compound & space group & case & theory & density of states within about 0.2 eV of the Fermi level [states/eV per atom] \\
\hline
Y4Ni3Pt & P4/mmm & - & r2SCAN & 0.619 \\
Ru2Sb3 & R-3c & using the Fe2Sb3 cell parameters & HSE06 & 0.479 \\
Ru2CuAl6 & Immm & - & HSE06 & 0.358 \\
CuGaF4 & P-43m & under 4 GPa & r2SCAN & 1.233 \\